Calculated properties

According to EAM (force field), orthorhombic NiPt2Co (Pmmm) has a K0 of 224 GPa.
According to LDA, w-BN (P63mc) has a K0 of 405 GPa. When it is measured, the bulk modulus is 400 GPa (wurtzite, 300 K).
According to SevenNet-l3i5 (machine-learned potential), GeSiO2S2 (C2) has a K0 of 30 GPa.
At the SevenNet-0 (machine-learned potential) level, cubic Al2Ni (Fm-3m) shows a K0 of 127 GPa.
At the PET-MAD-S 1.6 (machine-learned potential) level, trigonal Zn5HgSeTe5 (P3m1) shows a K0 of 47 GPa.
According to EAM (force field), orthorhombic Al8Ni7Co (Pmmm) has a K0 of 162 GPa.
According to MACE-MPA-0 (machine-learned potential), Mg3CdO4 (C2/m) has a K0 of 138 GPa.
According to LDA, rhombohedral SnPbTe2 (R-3m) has a K0 of 49 GPa.